Calculated properties

Hf on Si's site near the interface of monoclinic HfO2(001) on amorphous SiO2, 1.6 Å into the amorphous SiO2 from interface 2, at a site bonded to 4 O
functional: HISS
remark: one site in one model; includes a wider rearrangement of the stack; its depth differs with its charge; the same calculation in HSE06 missed its lab check
defect level (+1/0) measured from the valence band edge of monoclinic HfO2: 0.11 eV